Relaxed structures from a DFT study of C substituting for Si at the coincidence interface of C54 TiSi2(001) with two sheets of graphene

They can include metastable forms and reference structures, such as a clean host or a free molecule. Learned potentials proposed many of the starting structures, and made any amorphous part.

A periodic cell (CSi63Ti32), relaxed in r2SCAN+rVV10:
96
Lattice="9.5415 0 0 4.7707 8.214 8.507 4.7707 -8.214 8.507" pbc="T T T"
Ti 5.861 -1.36 2.204
Ti 10.638 -1.36 2.204
Si 3.471 -0.039 2.219
Si 8.25 -0.028 2.207
Si 5.864 1.409 2.214
Si 10.643 1.409 2.22
Ti 7.043 -3.414 4.331
Si 4.675 -2.077 4.341
Si 9.444 -2.077 4.344
Si 7.053 -0.642 4.326
Ti 4.668 0.693 4.335
Ti 9.437 0.698 4.342
Si 7.052 2.026 4.349
Si 11.825 2.019 4.34
Ti 11.798 -3.383 4.353
Si 11.798 -0.676 4.374
Si 4.661 3.458 4.353
Si 9.452 3.476 4.357
Si 3.619 -4.205 6.31
Ti 5.879 -5.459 6.464
Ti 10.666 -5.404 6.495
Si 8.298 -4.074 6.454
Si 5.872 -2.692 6.465
Ti 13.015 -1.432 6.481
Ti 8.208 -1.346 6.456
Si 10.618 -0.098 6.457
Si 5.849 -0.029 6.458
Si 8.251 1.412 6.47
Si 13.015 1.389 6.459
Ti 5.86 2.737 6.468
Ti 10.636 2.719 6.47
Si 8.257 4.08 6.472
Si 13.015 4.077 6.465
Si 5.866 5.521 6.471
Si 10.641 5.52 6.469
C 11.807 -3.447 7.446
Ti 7.065 -7.515 8.591
Ti 11.835 -7.505 8.583
Si 9.428 -6.182 8.591
Si 14.225 -6.191 8.605
Si 7.074 -4.739 8.589
Ti 9.512 -3.404 8.558
Ti 14.175 -3.424 8.586
Si 7.057 -2.091 8.594
Si 9.447 -0.685 8.565
Si 14.218 -0.657 8.587
Ti 7.054 0.678 8.588
Ti 11.825 0.679 8.578
Si 9.445 2.01 8.592
Si 14.206 2.018 8.59
Si 7.059 3.461 8.588
Si 11.839 3.457 8.584
Ti 9.444 4.807 8.594
Ti 14.213 4.8 8.591
Si 7.061 6.134 8.592
Si 11.835 6.134 8.591
Si 9.444 7.584 8.593
Si 14.218 7.573 8.588
Si 11.861 -1.974 8.68
Si 11.755 -4.879 8.754
Ti 8.248 -5.476 10.727
Si 10.617 -4.103 10.749
Si 15.412 -4.139 10.712
Si 8.262 -2.703 10.7
Si 13.022 -2.711 10.738
Ti 10.631 -1.364 10.732
Ti 15.409 -1.367 10.718
Si 8.258 -0.036 10.716
Si 13.028 -0.023 10.717
Si 10.646 1.41 10.718
Si 15.411 1.414 10.718
Ti 8.249 2.732 10.704
Ti 13.036 2.752 10.728
Si 10.666 4.093 10.683
Si 15.418 4.082 10.714
Si 8.249 5.513 10.731
Si 13.041 5.536 10.734
Ti 13.039 -5.474 10.756
Ti 16.604 -3.406 12.841
Si 9.442 -2.085 12.849
Si 11.833 -0.632 12.848
Si 16.601 -0.631 12.843
Ti 9.443 0.702 12.848
Ti 14.219 0.699 12.844
Si 11.844 2.018 12.844
Si 9.512 3.439 12.754
Ti 11.832 -3.412 12.863
Si 14.223 -2.076 12.852
Si 16.593 2.039 12.851
Si 14.231 3.51 12.872
Ti 13.025 -1.355 14.973
Ti 17.793 -1.36 14.971
Si 10.642 -0.025 14.972
Si 15.41 -0.019 14.97
Si 13.04 1.43 14.971
Si 17.801 1.429 14.979

A periodic cell (CSi63Ti32), relaxed in r2SCAN+rVV10:
96
Lattice="9.5415 0 0 4.7707 8.214 8.507 4.7707 -8.214 8.507" pbc="T T T"
Ti 1.438 -1.302 2.41
Ti 6.2 -1.311 2.415
Si 3.826 0.021 2.412
Si 8.596 0.028 2.416
Si 1.447 1.464 2.417
Si 6.213 1.472 2.41
Ti 7.38 -3.345 4.535
Si 5.004 -2.014 4.55
Si 9.76 -2.017 4.512
Si 7.395 -0.583 4.546
Si 2.623 -0.547 4.54
Ti 5.02 0.76 4.536
Ti 9.788 0.754 4.544
Si 2.636 2.089 4.54
Si 7.4 2.086 4.538
Si 5.021 3.532 4.533
Si 9.794 3.531 4.546
Ti 12.091 -3.284 4.728
Si 8.549 -4.09 6.649
Ti 6.216 -5.413 6.668
Ti 10.987 -5.31 6.685
Si 3.867 -4.098 6.715
Si 6.209 -2.636 6.67
Ti 3.784 -1.352 6.653
Ti 8.62 -1.335 6.658
Si 6.208 0.039 6.663
Si 10.977 0.015 6.652
Si 3.824 1.465 6.663
Si 8.593 1.469 6.668
Ti 6.209 2.801 6.666
Ti 10.98 2.802 6.667
Si 3.825 4.134 6.664
Si 8.597 4.135 6.666
Si 6.209 5.582 6.662
Si 10.977 5.58 6.665
C 11.237 -2.777 6.927
Ti 9.865 -3.326 8.658
Si 12.117 -2.052 8.684
Ti 7.409 -7.464 8.793
Ti 12.177 -7.468 8.795
Si 5.03 -6.135 8.801
Si 9.8 -6.118 8.78
Si 7.41 -4.698 8.796
Si 12.225 -4.731 8.827
Ti 5.038 -3.353 8.807
Si 7.415 -2.018 8.778
Si 5.009 -0.593 8.772
Si 9.789 -0.567 8.776
Ti 12.168 0.736 8.778
Ti 7.399 0.752 8.793
Si 5.012 2.076 8.795
Si 9.786 2.08 8.792
Si 7.399 3.528 8.805
Si 12.171 3.522 8.793
Ti 5.021 4.858 8.799
Ti 9.78 4.865 8.807
Si 7.404 6.188 8.797
Si 12.171 6.189 8.79
Si 5.014 7.627 8.791
Si 9.789 7.637 8.794
Ti 8.603 -5.422 10.914
Ti 13.379 -5.419 10.935
Si 6.225 -4.079 10.922
Si 10.979 -4.08 10.889
Si 8.617 -2.647 10.88
Si 13.358 -2.634 10.901
Ti 6.216 -1.31 10.903
Ti 10.989 -1.317 10.885
Si 8.604 0.017 10.914
Si 13.364 0.023 10.906
Si 6.211 1.478 10.921
Si 10.985 1.464 10.916
Ti 8.593 2.79 10.928
Ti 13.37 2.809 10.925
Si 10.972 4.132 10.922
Si 13.367 5.579 10.922
Si 6.224 4.147 10.957
Si 8.562 5.563 10.968
Ti 12.174 -3.351 13.035
Ti 7.414 -3.343 13.038
Si 9.793 -2.016 13.028
Si 14.555 -2.021 13.034
Si 7.398 -0.568 13.039
Si 12.167 -0.58 13.035
Ti 9.779 0.765 13.046
Ti 14.552 0.752 13.038
Si 12.168 2.088 13.041
Si 7.381 2.108 13.067
Si 9.773 3.536 13.057
Si 14.537 3.549 13.058
Ti 8.593 -1.305 15.166
Ti 13.365 -1.3 15.168
Si 10.982 0.03 15.167
Si 15.752 0.054 15.17
Si 8.596 1.472 15.18
Si 13.372 1.477 15.169

A periodic cell (CSi63Ti32), relaxed in r2SCAN+rVV10:
96
Lattice="9.5415 0 0 4.7707 8.214 8.507 4.7707 -8.214 8.507" pbc="T T T"
Ti 5.941 -1.995 2.119
Ti 10.709 -2.001 2.138
Si 3.556 -0.665 2.11
Si 8.337 -0.661 2.118
Si 5.945 0.793 2.105
Si 10.714 0.781 2.111
Ti 7.12 -4.037 4.221
Si 4.745 -2.702 4.246
Si 11.909 -1.252 4.249
Ti 4.759 0.068 4.235
Ti 9.531 0.053 4.249
Si 7.146 1.393 4.229
Si 11.914 1.396 4.232
Si 4.757 2.844 4.221
Si 9.527 2.839 4.232
Si 9.581 -2.737 4.34
Si 7.146 -1.277 4.254
Ti 11.834 -4.01 4.37
C 10.458 -3.464 6.097
Ti 10.712 -5.994 6.339
Si 8.293 -4.781 6.311
Ti 5.941 -6.097 6.356
Si 3.61 -4.775 6.376
Si 5.948 -3.319 6.357
Ti 8.373 -2.034 6.37
Ti 13.08 -2.018 6.364
Si 10.724 -0.67 6.373
Si 5.951 -0.644 6.362
Si 8.332 0.782 6.363
Si 13.104 0.785 6.358
Ti 5.948 2.118 6.356
Ti 10.718 2.118 6.355
Si 8.336 3.45 6.361
Si 13.104 3.451 6.358
Si 5.948 4.898 6.365
Si 10.722 4.897 6.362
Ti 9.608 -3.967 8.301
Ti 7.15 -8.132 8.488
Ti 11.918 -8.145 8.497
Si 4.761 -6.809 8.49
Si 9.548 -6.788 8.465
Si 7.153 -5.363 8.477
Si 11.931 -5.348 8.475
Ti 4.778 -4.028 8.493
Si 7.154 -2.697 8.475
Si 11.94 -2.7 8.512
Si 4.76 -1.265 8.48
Si 9.531 -1.231 8.487
Ti 7.138 0.076 8.492
Ti 11.911 0.071 8.484
Si 4.759 1.403 8.486
Si 9.523 1.406 8.485
Si 7.134 2.848 8.493
Si 11.903 2.848 8.48
Ti 9.515 4.187 8.497
Ti 14.296 4.18 8.5
Si 7.137 5.514 8.502
Si 11.916 5.508 8.497
Si 14.3 6.95 8.497
Si 9.529 6.962 8.494
Ti 8.334 -6.108 10.603
Ti 13.099 -6.089 10.606
Si 5.958 -4.765 10.61
Si 10.705 -4.75 10.574
Si 8.364 -3.333 10.565
Si 13.101 -3.318 10.611
Ti 5.957 -1.995 10.607
Ti 10.719 -1.985 10.613
Si 8.333 -0.662 10.613
Si 13.105 -0.655 10.608
Si 10.71 0.78 10.609
Si 15.484 0.789 10.616
Ti 8.325 2.109 10.616
Ti 13.091 2.112 10.596
Si 10.706 3.451 10.61
Si 15.492 3.451 10.643
Si 13.11 4.896 10.632
Si 8.309 4.883 10.653
Ti 7.148 -4.033 12.728
Ti 11.908 -4.04 12.736
Si 9.525 -2.709 12.734
Si 14.299 -2.708 12.74
Si 11.912 -1.27 12.741
Si 16.679 -1.26 12.739
Ti 9.52 0.066 12.742
Ti 14.294 0.062 12.739
Si 11.899 1.395 12.73
Si 9.517 2.832 12.738
Si 14.245 2.798 12.705
Si 16.672 1.411 12.752
Ti 13.106 -1.989 14.871
Ti 17.875 -1.984 14.868
Si 10.719 -0.653 14.871
Si 15.491 -0.63 14.869
Si 13.103 0.788 14.861
Si 17.868 0.793 14.872

A periodic cell (C49Si41Ti21), relaxed in r2SCAN+rVV10 with the first 33 atoms held:
111
Lattice="7.103 4.1253 0 -7.1453 4.1253 0 0.7723 -0.3913 22.6461" pbc="T T T"
C 6.3 3.184 16.144
C 0.373 1.12 16.191
C 2.747 1.121 16.25
C -0.817 1.809 16.179
C 1.558 1.809 16.234
C 3.932 1.809 16.219
C -0.826 3.184 16.191
C 1.55 3.184 16.238
C 3.924 3.184 16.204
C -2.015 3.872 16.206
C 0.36 3.873 16.208
C 2.735 3.872 16.236
C 5.109 3.873 16.162
C 7.485 3.872 16.178
C -2.023 5.246 16.186
C 0.351 5.247 16.192
C 5.1 5.247 16.18
C -0.837 5.934 16.155
C 1.536 5.935 16.239
C 3.912 5.934 16.238
C 1.527 7.309 16.238
C -3.199 3.184 16.254
C -4.39 3.873 16.267
C 2.726 5.246 16.253
Ti 2.7 6.632 19.547
Si 2.602 1.173 19.602
Ti 0.351 2.51 19.553
Ti 5.094 2.506 19.554
Si -1.908 3.836 19.601
Si 2.838 3.839 19.601
Si 7.571 3.85 19.591
Si 0.211 5.307 19.597
Si 4.976 5.291 19.595
Ti 0.771 0.831 1.185
Si -1.57 2.212 1.188
Si 3.178 2.214 1.187
Si -4.032 3.573 1.181
Si 0.721 3.574 1.192
Si 5.477 3.57 1.19
Ti -1.623 4.956 1.186
Ti 3.125 4.958 1.182
Si 0.778 6.344 1.189
Si -0.447 1.504 3.312
Ti -2.799 2.893 3.297
Ti 1.95 2.899 3.313
Si -5.144 4.292 3.306
Si -0.402 4.286 3.317
Si 4.35 4.283 3.292
Si -2.854 5.614 3.304
Si 1.9 5.626 3.305
Ti -0.446 7.015 3.324
Si 1.921 1.505 5.433
Ti -0.451 2.892 5.44
Ti 4.336 2.899 5.405
Si -2.754 4.288 5.43
Si 1.938 4.308 5.45
Si 4.287 5.607 5.422
Ti 1.923 7.019 5.432
Si 6.697 4.289 5.453
Si -0.455 5.615 5.485
Si -3.858 2.322 7.451
Si 3.096 3.491 7.484
Si -6.316 3.694 7.524
Si -1.691 6.244 7.523
Si 0.759 2.268 7.553
Si -1.637 3.494 7.64
Ti 5.497 4.906 7.621
Ti -3.996 5.007 7.627
Ti 0.777 5.026 7.699
Si 3.181 5.043 9.306
Si -0.416 6.955 9.364
Ti 1.011 0.901 9.672
Si 0.738 3.448 9.661
Ti -2.023 4.865 9.732
Si -1.397 2.25 9.846
Si 3.136 2.508 9.78
C -4.067 4.77 9.757
Ti 5.029 4.046 10.779
C -2.045 5.224 12.729
C -2.052 6.609 12.681
C -0.861 7.299 12.737
C 3.899 3.175 12.803
C -0.853 4.542 12.824
C 6.275 4.549 12.833
C 0.335 5.236 12.846
C 0.333 6.606 12.803
C 1.546 0.425 12.931
C 0.36 1.116 12.925
C 2.729 1.113 12.938
C 2.714 2.482 12.928
C -3.226 4.546 12.882
C 3.893 4.551 12.902
C 5.08 5.242 12.91
C 1.51 7.296 12.904
C -2.031 2.494 12.987
C 0.346 2.486 13.007
C -3.219 3.178 12.983
C -0.846 3.176 12.974
C 1.531 3.173 12.999
C 1.52 4.551 12.955
C 2.699 5.242 12.968
C 2.697 6.612 12.979
Si 1.554 1.839 21.712
Si -0.859 3.169 21.711
Si 3.887 3.17 21.711
Ti -3.228 4.566 21.662
Ti 1.523 4.568 21.666
Ti 6.272 4.565 21.672
Si -0.844 5.961 21.711
Si 3.908 5.959 21.703
Si 1.49 7.299 21.703

A periodic cell (C49Si41Ti21), relaxed in r2SCAN+rVV10 with the first 33 atoms held:
111
Lattice="7.103 4.1253 0 -7.1453 4.1253 0 0.7723 -0.3913 22.6461" pbc="T T T"
C 6.3 3.184 16.144
C 0.373 1.12 16.191
C 2.747 1.121 16.25
C -0.817 1.809 16.179
C 1.558 1.809 16.234
C 3.932 1.809 16.219
C -0.826 3.184 16.191
C 1.55 3.184 16.238
C 3.924 3.184 16.204
C -2.015 3.872 16.206
C 0.36 3.873 16.208
C 2.735 3.872 16.236
C 5.109 3.873 16.162
C 7.485 3.872 16.178
C -2.023 5.246 16.186
C 0.351 5.247 16.192
C 5.1 5.247 16.18
C -0.837 5.934 16.155
C 1.536 5.935 16.239
C 3.912 5.934 16.238
C 1.527 7.309 16.238
C -3.199 3.184 16.254
C -4.39 3.873 16.267
C 2.726 5.246 16.253
Ti 2.7 6.632 19.547
Si 2.602 1.173 19.602
Ti 0.351 2.51 19.553
Ti 5.094 2.506 19.554
Si -1.908 3.836 19.601
Si 2.838 3.839 19.601
Si 7.571 3.85 19.591
Si 0.211 5.307 19.597
Si 4.976 5.291 19.595
Ti 0.768 0.835 1.189
Si -1.573 2.216 1.194
Si 3.173 2.219 1.193
Si -4.033 3.578 1.19
Si 0.714 3.582 1.193
Si 5.468 3.577 1.199
Ti -1.627 4.961 1.189
Ti 3.121 4.963 1.196
Si 0.777 6.347 1.196
Si -0.454 1.505 3.316
Ti -2.801 2.896 3.308
Ti 1.944 2.908 3.314
Si -5.151 4.288 3.317
Si -0.403 4.299 3.318
Si 4.348 4.295 3.32
Si -2.852 5.626 3.314
Si 1.893 5.639 3.327
Ti -0.45 7.021 3.33
Si 1.908 1.513 5.412
Ti -0.433 2.9 5.431
Ti 4.329 2.9 5.434
Si -2.753 4.285 5.42
Si 1.956 4.309 5.472
Si 6.693 4.288 5.469
Si -0.452 5.634 5.488
Si 4.252 5.62 5.455
Ti 1.908 7.027 5.472
Si 3.047 3.417 7.526
Ti -3.995 4.962 7.525
Si 0.74 2.198 7.558
Si -3.902 2.371 7.577
Si -1.61 3.537 7.599
Ti 5.463 4.911 7.623
Si -1.656 6.303 7.557
Si 0.713 7.759 7.588
Ti 0.77 4.955 7.671
C -0.665 7.276 8.901
Si 3.122 4.944 9.368
Ti 0.742 0.809 9.727
Si 3.21 2.114 9.735
Si -1.555 2.291 9.748
Si 0.683 3.39 9.651
Ti -1.59 4.995 9.693
Si -4.018 3.787 9.784
Ti 5.21 3.862 10.529
C 6.62 4.357 12.475
C -1.717 6.407 12.473
C -0.512 7.095 12.484
C -1.709 5.023 12.62
C 0.709 0.918 12.69
C 4.237 2.977 12.704
C -0.511 4.345 12.72
C 5.415 5.043 12.67
C 0.673 6.41 12.712
C -1.693 2.291 12.832
C 0.689 2.286 12.844
C -0.505 2.974 12.819
C 4.235 4.35 12.817
C 0.677 5.04 12.805
C 3.061 2.287 12.915
C -2.883 4.349 12.882
C -5.263 4.351 12.887
C 1.843 7.097 12.922
C -2.874 2.977 12.987
C 1.871 2.974 12.977
C 1.858 4.353 12.989
C -4.074 5.04 12.956
C 3.046 5.04 13.017
C 3.035 6.414 13.049
Si 1.554 1.842 21.714
Si -0.86 3.172 21.713
Si 3.888 3.176 21.715
Ti -3.226 4.57 21.668
Ti 1.523 4.573 21.667
Ti 6.273 4.568 21.677
Si -0.841 5.968 21.714
Si 3.909 5.962 21.708
Si 1.488 7.302 21.706

A periodic cell (C49Si41Ti21), relaxed in r2SCAN+rVV10 with the first 33 atoms held:
111
Lattice="7.103 4.1253 0 -7.1453 4.1253 0 0.7723 -0.3913 22.6461" pbc="T T T"
C 6.3 3.184 16.144
C 0.373 1.12 16.191
C 2.747 1.121 16.25
C -0.817 1.809 16.179
C 1.558 1.809 16.234
C 3.932 1.809 16.219
C -0.826 3.184 16.191
C 1.55 3.184 16.238
C 3.924 3.184 16.204
C -2.015 3.872 16.206
C 0.36 3.873 16.208
C 2.735 3.872 16.236
C 5.109 3.873 16.162
C 7.485 3.872 16.178
C -2.023 5.246 16.186
C 0.351 5.247 16.192
C 5.1 5.247 16.18
C -0.837 5.934 16.155
C 1.536 5.935 16.239
C 3.912 5.934 16.238
C 1.527 7.309 16.238
C -3.199 3.184 16.254
C -4.39 3.873 16.267
C 2.726 5.246 16.253
Ti 2.7 6.632 19.547
Si 2.602 1.173 19.602
Ti 0.351 2.51 19.553
Ti 5.094 2.506 19.554
Si -1.908 3.836 19.601
Si 2.838 3.839 19.601
Si 7.571 3.85 19.591
Si 0.211 5.307 19.597
Si 4.976 5.291 19.595
Ti 0.776 0.831 1.185
Si -1.569 2.213 1.194
Si 3.186 2.212 1.185
Si -4.025 3.572 1.183
Si 0.722 3.576 1.188
Si 5.479 3.57 1.195
Ti -1.618 4.955 1.189
Ti 3.13 4.957 1.185
Si 0.782 6.344 1.188
Si -0.44 1.504 3.318
Ti -2.795 2.891 3.31
Ti 1.956 2.897 3.299
Si -5.137 4.29 3.302
Si -0.392 4.287 3.318
Si 4.353 4.288 3.305
Si -2.846 5.612 3.312
Si 1.903 5.628 3.3
Ti -0.443 7.014 3.326
Si 1.932 1.495 5.415
Ti -0.402 2.89 5.448
Ti 4.344 2.892 5.42
Si 1.973 4.301 5.441
Si 4.311 5.609 5.444
Ti 1.931 7.014 5.42
Si -2.745 4.278 5.452
Si 6.709 4.29 5.467
Si -0.45 5.614 5.471
Si -3.921 2.283 7.516
Si 3.069 3.473 7.461
Si -6.297 3.69 7.523
Si -1.677 6.26 7.539
Si 0.82 2.272 7.588
Si -1.597 3.471 7.616
Ti -3.983 4.918 7.636
Ti 0.763 4.989 7.647
Ti 5.494 4.893 7.675
Si 2.931 4.879 9.377
Si -0.319 6.983 9.388
Ti 1.151 0.953 9.726
Si 0.522 3.496 9.683
Ti -1.868 4.924 9.702
Si -1.624 2.267 9.821
Si -4.001 3.322 9.792
C -3.92 5.2 9.784
Ti 5.014 4.041 10.712
C 5.048 2.492 12.63
C 3.852 3.184 12.74
C 6.24 3.181 12.716
C -2.09 5.233 12.723
C -0.897 4.554 12.822
C 6.23 4.559 12.764
C 5.033 5.251 12.841
C 0.285 6.618 12.848
C 1.502 0.434 12.926
C 0.316 1.126 12.861
C 2.685 1.124 12.917
C 0.303 2.496 12.947
C 2.671 2.494 12.868
C -0.891 3.185 12.935
C -3.269 4.558 12.901
C 3.847 4.559 12.862
C 0.291 5.247 12.876
C -2.075 2.503 12.953
C -3.262 3.188 13.009
C 1.488 3.183 12.957
C 1.476 4.56 12.97
C 2.658 5.249 12.995
C 2.651 6.62 13.041
C 1.462 7.305 12.969
Si 1.554 1.838 21.711
Si -0.858 3.169 21.712
Si 3.889 3.17 21.712
Ti -3.225 4.566 21.662
Ti 1.523 4.568 21.663
Ti 6.273 4.565 21.676
Si -0.841 5.962 21.711
Si 3.909 5.959 21.704
Si 1.492 7.3 21.704

A periodic cell (C49Si41Ti21), relaxed in r2SCAN+rVV10 with the first 33 atoms held:
111
Lattice="7.103 4.1253 0 -7.1453 4.1253 0 0.7723 -0.3913 22.6461" pbc="T T T"
C 6.3 3.184 16.144
C 0.373 1.12 16.191
C 2.747 1.121 16.25
C -0.817 1.809 16.179
C 1.558 1.809 16.234
C 3.932 1.809 16.219
C -0.826 3.184 16.191
C 1.55 3.184 16.238
C 3.924 3.184 16.204
C -2.015 3.872 16.206
C 0.36 3.873 16.208
C 2.735 3.872 16.236
C 5.109 3.873 16.162
C 7.485 3.872 16.178
C -2.023 5.246 16.186
C 0.351 5.247 16.192
C 5.1 5.247 16.18
C -0.837 5.934 16.155
C 1.536 5.935 16.239
C 3.912 5.934 16.238
C 1.527 7.309 16.238
C -3.199 3.184 16.254
C -4.39 3.873 16.267
C 2.726 5.246 16.253
Ti 2.7 6.632 19.547
Si 2.602 1.173 19.602
Ti 0.351 2.51 19.553
Ti 5.094 2.506 19.554
Si -1.908 3.836 19.601
Si 2.838 3.839 19.601
Si 7.571 3.85 19.591
Si 0.211 5.307 19.597
Si 4.976 5.291 19.595
Ti 0.77 0.837 1.172
Si -1.574 2.215 1.171
Si 3.171 2.218 1.173
Si -4.033 3.581 1.164
Si 0.716 3.584 1.175
Si 5.47 3.579 1.178
Ti -1.626 4.963 1.171
Ti 3.121 4.965 1.173
Si 0.779 6.349 1.176
Si -0.449 1.512 3.287
Ti -2.801 2.902 3.27
Ti 1.946 2.911 3.285
Si -5.151 4.289 3.286
Si -0.405 4.304 3.299
Si 4.343 4.299 3.285
Si -2.85 5.629 3.287
Si 1.901 5.631 3.3
Ti -0.452 7.021 3.3
Si 1.91 1.513 5.384
Ti -0.428 2.904 5.402
Ti 4.308 2.9 5.388
Si -2.765 4.287 5.388
Si 1.968 4.314 5.447
Si 6.694 4.294 5.411
Si 4.252 5.632 5.397
Ti 1.923 7.025 5.415
Si -0.459 5.636 5.462
Si 0.804 2.279 7.527
Si -3.91 2.372 7.532
Si -1.621 3.513 7.543
Ti 5.459 4.943 7.549
Ti -4.014 4.957 7.508
Si -1.751 6.292 7.518
Si 0.763 7.794 7.488
Si 3.07 3.437 7.579
Ti 0.76 4.984 7.651
C 3.375 4.999 8.582
Si -0.407 6.931 9.383
Ti 0.689 0.875 9.634
Si 0.572 3.404 9.669
Ti -1.749 4.864 9.653
Si 3.036 2.011 9.845
Si -1.53 2.308 9.784
Si -4.174 3.812 9.82
Ti 4.499 4.091 10.006
C 5.269 3.975 12.736
C 4.073 4.667 12.739
C -0.645 0.543 12.846
C 0.543 -0.146 12.932
C -3.036 1.92 12.868
C 5.271 2.599 12.859
C 2.888 3.971 12.875
C 1.701 4.664 12.908
C -0.68 6.038 12.876
C 1.694 6.041 12.889
C 0.507 6.728 12.87
C -0.659 1.914 12.982
C 4.092 1.917 13.05
C -4.223 2.606 12.959
C -1.85 2.602 12.977
C -1.86 3.976 13.045
C 0.518 3.976 13.003
C -0.672 4.665 12.976
C 1.723 0.538 13.113
C 1.716 1.916 13.135
C 0.525 2.602 13.077
C 2.901 2.606 13.057
C -4.233 3.974 13.12
C -3.047 4.668 13.121
Si 1.552 1.843 21.704
Si -0.857 3.174 21.703
Si 3.891 3.177 21.705
Ti -3.225 4.572 21.653
Ti 1.523 4.573 21.655
Ti 6.273 4.569 21.663
Si -0.843 5.969 21.705
Si 3.908 5.963 21.696
Si 1.491 7.302 21.698

A periodic cell (C49Si41Ti21), relaxed in r2SCAN+rVV10 with the first 33 atoms held:
111
Lattice="7.103 4.1253 0 -7.1453 4.1253 0 0.7723 -0.3913 22.6461" pbc="T T T"
C 6.3 3.184 16.144
C 0.373 1.12 16.191
C 2.747 1.121 16.25
C -0.817 1.809 16.179
C 1.558 1.809 16.234
C 3.932 1.809 16.219
C -0.826 3.184 16.191
C 1.55 3.184 16.238
C 3.924 3.184 16.204
C -2.015 3.872 16.206
C 0.36 3.873 16.208
C 2.735 3.872 16.236
C 5.109 3.873 16.162
C 7.485 3.872 16.178
C -2.023 5.246 16.186
C 0.351 5.247 16.192
C 5.1 5.247 16.18
C -0.837 5.934 16.155
C 1.536 5.935 16.239
C 3.912 5.934 16.238
C 1.527 7.309 16.238
C -3.199 3.184 16.254
C -4.39 3.873 16.267
C 2.726 5.246 16.253
Ti 2.7 6.632 19.547
Si 2.602 1.173 19.602
Ti 0.351 2.51 19.553
Ti 5.094 2.506 19.554
Si -1.908 3.836 19.601
Si 2.838 3.839 19.601
Si 7.571 3.85 19.591
Si 0.211 5.307 19.597
Si 4.976 5.291 19.595
Ti 0.783 0.826 1.182
Si -1.566 2.21 1.19
Si 3.183 2.206 1.192
Si -4.022 3.571 1.19
Si 0.724 3.577 1.186
Si 5.48 3.573 1.194
Ti -1.62 4.956 1.19
Ti 3.134 4.952 1.19
Si 0.794 6.336 1.185
Si -0.436 1.49 3.298
Ti -2.79 2.887 3.304
Ti 1.954 2.899 3.305
Si -5.137 4.286 3.309
Si -0.39 4.296 3.313
Si 4.362 4.27 3.325
Si -2.841 5.634 3.33
Si 1.902 5.614 3.322
Ti -0.433 7.009 3.306
Si 1.923 1.531 5.438
Ti -0.414 2.881 5.403
Si -2.755 4.264 5.425
Si 6.724 4.272 5.423
Si 4.285 5.604 5.438
Ti 1.952 7.013 5.439
Ti 4.32 2.892 5.501
Si 2.001 4.3 5.475
Si -0.459 5.625 5.469
Si 0.813 2.261 7.528
Si -1.611 3.478 7.543
Si -6.293 3.723 7.515
Ti -3.979 4.933 7.514
Ti 5.538 4.904 7.554
Si -1.674 6.27 7.596
Si 3.183 6.34 7.605
Ti 0.741 4.964 7.662
Si 3.234 3.615 7.889
Si -0.184 6.963 9.523
Si -1.648 2.207 9.618
Ti 0.808 1.018 9.694
Si -4.054 3.555 9.706
Ti -1.506 4.785 9.684
Si 3.198 1.958 9.805
C 0.53 5.195 9.757
Si 2.387 5.2 9.76
Ti 4.722 3.867 10.554
C 6.068 4.552 12.549
C 0.165 1.121 12.63
C 6.078 3.173 12.662
C 4.869 5.246 12.678
C 1.343 0.429 12.823
C -2.237 2.495 12.815
C 0.149 2.491 12.77
C 4.888 2.488 12.761
C -1.05 3.179 12.801
C 3.688 4.556 12.848
C 0.125 6.612 12.833
C 3.693 3.178 12.859
C -1.056 4.55 12.868
C -2.249 5.236 12.881
C 0.13 5.244 12.933
C 1.304 7.301 12.912
C 2.521 1.117 12.982
C 2.511 2.488 12.989
C -3.418 3.177 12.986
C 1.322 3.175 12.961
C -3.429 4.552 13
C 1.314 4.553 13.026
C 2.498 5.243 13.025
C 2.491 6.615 13.028
Si 1.554 1.838 21.712
Si -0.86 3.167 21.712
Si 3.888 3.169 21.712
Ti -3.226 4.564 21.665
Ti 1.524 4.566 21.661
Ti 6.273 4.565 21.674
Si -0.841 5.96 21.711
Si 3.911 5.958 21.705
Si 1.492 7.296 21.703
